Calculated properties

At the LC-ωPBE-D3(BJ)/SMD//B3LYP-D4 level, the aqueous reaction SiF3(Si(SiH3)3) + H2O2 → SiF3(OSi(SiH3)3) + H2O (un-ionized molecules at 1 M in pure water, without explicit solvation) (remark: checked against only a few measurements) shows a free energy of reaction ΔG<sub>r</sub> (T = 25 °C) of -487.5 kJ mol⁻¹.

At the DLPNO-CCSD(T)/CBS//B3LYP-D4 plus ωB97M-V/SMD solvation level, the H<sub>2</sub>O + GeHF<sub>2</sub>(SiH<sub>3</sub>) reaction yielding H<sub>2</sub> + GeF<sub>2</sub>(OH)(SiH<sub>3</sub>) in water (un-ionized molecules at 1 M in pure water, without explicit solvation) (remark: checked against only a few measurements) shows a free energy of reaction ΔG<sub>r</sub> (T = 25 °C) of -23.1 kJ mol⁻¹.

According to LC-ωPBE-D3(BJ)/SMD//B3LYP-D4, the aqueous reaction HCl + Ge(OH)2(OGeH3)2 → GeH3(OH) + GeCl(OH)2(OGeH3) (undissociated molecules at 1 mol/L in pure water, no explicit solvent) (remark: checked against only a few measurements) has a free energy of reaction ΔG<sub>r</sub> (T = 25 °C) of -27.5 kJ mol⁻¹.

According to PBE0-D3(BJ)/SMD//B3LYP-D4, the Si(CH<sub>3</sub>)(OSiH<sub>3</sub>)<sub>3</sub> + H<sub>2</sub>O<sub>2</sub> reaction yielding Si(CH<sub>3</sub>)(OOH)(OSiH<sub>3</sub>)<sub>2</sub> + SiH<sub>3</sub>(OH) in water (un-ionized molecules at 1 M in pure water, without explicit solvation) (remark: checked against only a few measurements) has a free energy of reaction ΔG<sub>r</sub> (T = 25 °C) of 31.3 kJ mol⁻¹.

According to ωB97M-V/SMD//B3LYP-D4, the aqueous reaction HCl + Ge(OH)3(OSiH3) → SiH3(OH) + GeCl(OH)3 (undissociated molecules at 1 mol/L in pure water, no explicit solvent) (remark: checked against only a few measurements) has a free energy of reaction ΔG<sub>r</sub> (T = 25 °C) of -26.1 kJ mol⁻¹ and a Δ<sub>r</sub>E (electronic) of -28.0 kJ mol⁻¹.

According to DLPNO-CCSD(T)/CBS//B3LYP-D4 plus ωB97M-V/SMD solvation, the aqueous reaction HF + Ga(OH)2(NHGa(OH)2(H2O))(H2O) → Ga(OH)2(NH2)(H2O) + GaF(OH)2(H2O) (undissociated molecules at 1 mol/L in pure water, no explicit solvent) (remark: checked against only a few measurements; the continuum hydrates HF too weakly) has a free energy of reaction ΔG<sub>r</sub> (T = 25 °C) of -53.6 kJ mol⁻¹.

According to PBE0-D3(BJ)/SMD//B3LYP-D4, the reaction of Ge(OH)<sub>3</sub>(OGe(OH)<sub>3</sub>) with HCl in water to yield GeCl(OH)<sub>3</sub> and Ge(OH)<sub>4</sub> (un-ionized molecules at 1 M in pure water, without explicit solvation) (remark: checked against only a few measurements) has a free energy of reaction ΔG<sub>r</sub> (T = 25 °C) of -38.5 kJ mol⁻¹.

At the r²SCAN-D4/SMD//B3LYP-D4 level, the H<sub>3</sub>PO<sub>4</sub> + SiH<sub>2</sub>(OH)(OSiH<sub>3</sub>) reaction yielding P(O)(OH)<sub>2</sub>(OSiH<sub>2</sub>OH) + SiH<sub>3</sub>(OH) in water (un-ionized molecules at 1 M in pure water, without explicit solvation) (remark: checked against only a few measurements) shows a free energy of reaction ΔG<sub>r</sub> (T = 25 °C) of 11.3 kJ mol⁻¹.

According to ωB97M-V/C-PCM//B3LYP-D4, the H<sub>2</sub>O + Ge(SiH<sub>3</sub>)(OSiH<sub>3</sub>)<sub>3</sub> reaction yielding Ge(OH)(OSiH<sub>3</sub>)<sub>3</sub> + SiH<sub>4</sub> in water (un-ionized molecules at 1 M in pure water, without explicit solvation) (remark: checked against only a few measurements) has a free energy of reaction ΔG<sub>r</sub> (T = 25 °C) of -25.8 kJ mol⁻¹.

At the DLPNO-CCSD(T)/CBS//B3LYP-D4 plus ωB97M-V/SMD solvation level, the aqueous reaction HF + C3H12O2Si3 (SMILES O[Si]1(O)C[SiH2]C[SiH2]C1) → SiF(OH)2(CH2SiH2CH2SiH2CH3) (un-ionized molecules at 1 M in pure water, without explicit solvation) (remark: checked against only a few measurements; the continuum hydrates HF too weakly) shows a free energy of reaction ΔG<sub>r</sub> (T = 25 °C) of -107.8 kJ mol⁻¹.

At the DLPNO-CCSD(T)/CBS//B3LYP-D4 plus ωB97M-V/SMD solvation level, the reaction of Sn(OH)<sub>3</sub>(OGa(OH)<sub>2</sub>(H<sub>2</sub>O)) with HCl in water to yield GaCl(OH)<sub>2</sub>(H<sub>2</sub>O) and Sn(OH)<sub>4</sub> (un-ionized molecules at 1 M in pure water, without explicit solvation) (remark: checked against only a few measurements) shows a free energy of reaction ΔG<sub>r</sub> (T = 25 °C) of -63.8 kJ mol⁻¹.

According to ωB97M-V/C-PCM//B3LYP-D4, the H<sub>2</sub>O + SiH(SiH<sub>3</sub>)<sub>2</sub>(OSiH<sub>3</sub>) reaction yielding SiH(OH)(SiH<sub>3</sub>)(OSiH<sub>3</sub>) + SiH<sub>4</sub> in water (un-ionized molecules at 1 M in pure water, without explicit solvation) (remark: checked against only a few measurements) has a free energy of reaction ΔG<sub>r</sub> (T = 25 °C) of -113.9 kJ mol⁻¹.

At the ωB97M-V/SMD//B3LYP-D4 level, the reaction between H<sub>2</sub>O<sub>2</sub> and Al(OH)<sub>2</sub>(OAlF<sub>2</sub>(H<sub>2</sub>O))(H<sub>2</sub>O) in water yielding AlF<sub>2</sub>(OOH)(H<sub>2</sub>O) and Al(OH)<sub>3</sub>(H<sub>2</sub>O) (un-ionized molecules at 1 M in pure water, without explicit solvation) (remark: checked against only a few measurements) shows a free energy of reaction ΔG<sub>r</sub> (T = 25 °C) of 54.5 kJ mol⁻¹ and a Δ<sub>r</sub>E (electronic) of 69.7 kJ mol⁻¹.

According to ωB97M-V/SMD//B3LYP-D4, the aqueous reaction Si(OH)2(NH2)(N(SiH3)2) + H3PO4 → Si(OH)2(NH2)(OP(O)(OH)2) + SiH3(NHSiH3) (un-ionized molecules at 1 M in pure water, without explicit solvation) (remark: checked against only a few measurements) has a free energy of reaction ΔG<sub>r</sub> (T = 25 °C) of -44.8 kJ mol⁻¹ and a Δ<sub>r</sub>E (electronic) of -52.4 kJ mol⁻¹.

At the ωB97M-V/SMD//B3LYP-D4 level, the reaction between CH<sub>3</sub>COOH and Si(CH<sub>3</sub>)(OSiH<sub>3</sub>)<sub>3</sub> in aqueous solution giving Si(CH<sub>3</sub>)(OSiH<sub>3</sub>)<sub>2</sub>(OC(O)(CH<sub>3</sub>)) and SiH<sub>3</sub>(OH) (un-ionized molecules at 1 M in pure water, without explicit solvation) (remark: checked against only a few measurements) shows a free energy of reaction ΔG<sub>r</sub> (T = 25 °C) of 23.1 kJ mol⁻¹ and a Δ<sub>r</sub>E (electronic) of 18.6 kJ mol⁻¹.

At the ωB97M-V/C-PCM//B3LYP-D4 level, the H<sub>2</sub>O<sub>2</sub> + SiH<sub>3</sub>(GeH<sub>3</sub>) reaction yielding H<sub>2</sub>O + SiH<sub>2</sub>(OH)(GeH<sub>3</sub>) in water (un-ionized molecules at 1 M in pure water, without explicit solvation) (remark: checked against only a few measurements) shows a free energy of reaction ΔG<sub>r</sub> (T = 25 °C) of -404.7 kJ mol⁻¹.

According to DLPNO-CCSD(T)/CBS//B3LYP-D4 plus ωB97M-V/SMD solvation, the aqueous reaction HF + H16Si10 (SMILES [SiH2]1[SiH]2[SiH2][SiH]3[SiH2][SiH]1[SiH2][SiH]([SiH2]2)[SiH2]3) → H15FSi10 (SMILES F[SiH]1[SiH]2[SiH2][SiH]3[SiH2][SiH]([SiH2]2)[SiH2][SiH]1[SiH2]3) + H2 (un-ionized molecules at 1 M in pure water, without explicit solvation) (remark: checked against only a few measurements; the continuum hydrates HF too weakly) has a free energy of reaction ΔG<sub>r</sub> (T = 25 °C) of -71.6 kJ mol⁻¹.

At the LC-ωPBE-D3(BJ)/SMD//B3LYP-D4 level, the HF + SiH(SiH<sub>3</sub>)<sub>3</sub> reaction yielding SiF(SiH<sub>3</sub>)<sub>3</sub> + H<sub>2</sub> in water (un-ionized molecules at 1 M in pure water, without explicit solvation) (remark: checked against only a few measurements; the continuum hydrates HF too weakly) shows a free energy of reaction ΔG<sub>r</sub> (T = 25 °C) of -60.0 kJ mol⁻¹.

At the ωB97M-V/SMD//B3LYP-D4 level, the reaction of Zr(OH)<sub>3</sub>(OSi(OH)<sub>3</sub>) with HF in water to yield SiF(OH)<sub>3</sub> and Zr(OH)<sub>4</sub> (un-ionized molecules at 1 M in pure water, without explicit solvation) (remark: checked against only a few measurements; the continuum hydrates HF too weakly) shows a free energy of reaction ΔG<sub>r</sub> (T = 25 °C) of -21.4 kJ mol⁻¹ and a Δ<sub>r</sub>E (electronic) of -6.9 kJ mol⁻¹.

At the r²SCAN-D4/SMD//B3LYP-D4 level, the aqueous reaction H3PO4 + Sn(OH)2(CH3)(OSn(OH)3) → Sn(OH)3(OP(O)(OH)2) + Sn(OH)3(CH3) (un-ionized molecules at 1 M in pure water, without explicit solvation) (remark: checked against only a few measurements) shows a free energy of reaction ΔG<sub>r</sub> (T = 25 °C) of -8.2 kJ mol⁻¹.

According to ωB97M-V/C-PCM//B3LYP-D4, the HCl + Ge(OH)<sub>2</sub>(SiH<sub>3</sub>)<sub>2</sub> reaction yielding GeCl(OH)<sub>2</sub>(SiH<sub>3</sub>) + SiH<sub>4</sub> in water (un-ionized molecules at 1 M in pure water, without explicit solvation) (remark: checked against only a few measurements) has a free energy of reaction ΔG<sub>r</sub> (T = 25 °C) of -77.3 kJ mol⁻¹.

At the ωB97M-V/SMD//B3LYP-D4 level, the HF + GeH(OH)<sub>3</sub> reaction yielding H<sub>2</sub> + GeF(OH)<sub>3</sub> in water (un-ionized molecules at 1 M in pure water, without explicit solvation) (remark: checked against only a few measurements; the continuum hydrates HF too weakly) shows a free energy of reaction ΔG<sub>r</sub> (T = 25 °C) of -36.8 kJ mol⁻¹ and a Δ<sub>r</sub>E (electronic) of -30.7 kJ mol⁻¹.

At the r²SCAN-D4/SMD//B3LYP-D4 level, the H<sub>2</sub>O<sub>2</sub> + GeHF<sub>2</sub>(GeH<sub>3</sub>) reaction yielding H<sub>2</sub>O + GeHF<sub>2</sub>(OGeH<sub>3</sub>) in water (un-ionized molecules at 1 M in pure water, without explicit solvation) (remark: checked against only a few measurements) shows a free energy of reaction ΔG<sub>r</sub> (T = 25 °C) of -362.6 kJ mol⁻¹.

According to r²SCAN-D4/SMD//B3LYP-D4, the aqueous reaction HF + SiF(OH)3 → H2O + SiF2(OH)2 (undissociated molecules at 1 mol/L in pure water, no explicit solvent) (remark: checked against only a few measurements; the continuum hydrates HF too weakly) has a free energy of reaction ΔG<sub>r</sub> (T = 25 °C) of -31.4 kJ mol⁻¹.